Computed values

With r2SCAN, we obtain for the (0 1 0) face of Mg1 Mn1 Zn6 [Amm2] (12.4 Å film) a DOS within ~0.2 eV of EF of 0.392 states/eV per atom, a spin polarization ratio near the Fermi energy of -29.05 % and a largest local spin magnetic moment μ_spin of 3.536 Bohr magnetons.
Calculations on the (10-10) surface of BaLa2Co [P-3m1] (10.5 Å film) with r2SCAN yield a DOS within ~0.2 eV of EF of 1.131 states/eV per atom.
With HSE06, we obtain for a substitutional bromine impurity at the selenium site in Pt2 Rb1 Se3 [R-3m] (1 in 12) (remark: doubtful: it includes the strain energy of another functional's geometry) an energy of substitution of 1.0 eV.
Calculations on the (010) surface of Ag2SnSe2Te [Cmc21] (11.3 Å film) with HSE06 yield a surface energy of 0.2 J/m^2.
With PBEsol, we obtain for neutral antisite sulfur on the tungsten sublattice in a sheet of ordered W0.5Mo0.5S2 (24-atom cell, from the pure elements) a formation energy E_f of 6.0 eV.
With r2SCAN+rVV10, we obtain for Ba3Au [Cmcm] a volume of 47 Å³ per atom.
Calculations on W substituting for Mo (11-fold site) in Mo3Al8 [C2/m] (1 in 9) with BLYP (remark: doubtful: the average over energy may be far from the value at the Fermi level itself, and can even change the other way) yield a DOS within ~0.4 eV of EF of 0.191 states/eV per atom.
Calculations on the (10-10) surface of MgY4Zn2Al [R-3m] (5.9 Å film) with PBEsol yield an E_vac − EF of 3.3 eV.